DFT results

Q: What does HSE06 on r2SCAN+rVV10 geometries give for a free-standing (100) film of 6 cation layers cut from antipolar orthorhombic (Pbca) Hf0.5Zr0.5O2 (indexed on a 10.0 × 5.2 × 5.1 Å cell, Hf and Zr in alternate planes, with 1 × (O replaced by 2 F) on each face per 27 Å² cell) (remark: not checked against measurements; the k-mesh can miss a band edge)?
A: The ionisation energy (mean of both faces) is 9.78 eV, the electron affinity (mean of both faces) is 4.03 eV and the calculated band gap (counting any surface states) is 5.75 eV.

Q: What does r2SCAN+rVV10 give for a slab model of the tetragonal HfO₂ (112) surface (P42/nmc, free-standing, 8 cation layers) (both surfaces with 1 × (2 F in place of one O) per 36 Å² cell each, indexed to a 3.6 Å × 3.6 Å × 5.2 Å cell) (remark: not checked against measurements; it may have no barrier to the lower form; only metastable; the k-mesh can miss a band edge)?
A: The ionisation energy (mean of both faces) is 8.68 eV, the electron affinity (mean of both faces) is 3.82 eV and the calculated band gap (counting any surface states) is 4.86 eV.

Q: What does r2SCAN+rVV10 give for an unsupported 4-cation-layer (101) slab cleaved from ferroelectric o-ZrO₂ (Pca21) (c-axis polarization, per 37 Å² cell: 1 extra F⁻ on the positive side, 1 F in place of O on the negative side) (remark: not checked against measurements; the k-mesh can miss a band edge)?
A: The ionisation energy (polarization's positive face) is 6.82 eV, the ionisation energy (polarization's negative face) is 7.51 eV, the electron affinity (polarization's positive face) is 2.76 eV, the electron affinity (polarization's negative face) is 3.45 eV and the calculated band gap (counting any surface states) is 4.06 eV.